First-principles data

| compound | case | theory | remark | lower limit of log10(uptake rate on TiN(100) / uptake rate on Si3N4) at 250 °C | lower limit of log10(uptake rate on TiN(100) / uptake rate on Si3N4) at 350 °C | upper limit of the base-10 logarithm of the uptake rate on TiN(100) relative to Si3N4 at 250 °C | upper limit of the base-10 logarithm of the uptake rate on TiN(100) relative to Si3N4 at 350 °C |
|---|---|---|---|---|---|---|---|
| clean TiN(100) versus NH2/NH-terminated amorphous Si3N4 (4.3 and 4.3 nm⁻², respectively) | initial uptake of tricarbonyl(1,3-cyclohexadiene)ruthenium after the inhibitor pyridine (100 Pa; a layer with a one-molecule gap in each cell wherever it stays), p_precursor = 10 Pa | transition-state theory on rev-vdW-DF2//r2SCAN+rVV10 (no better than guessing on published processes) | this method missed its lab check on sticking probabilities; first steps on ideal surfaces, not a film's selectivity; one patch of a glass that a learned potential made; the limits are for a further step that takes 1 s or no time; the slab has a lower form; this approach missed its lab check on selectivity; uptake on TiN(100) may be too low | -8.6 | -9.6 | -5.8 | -5.2 |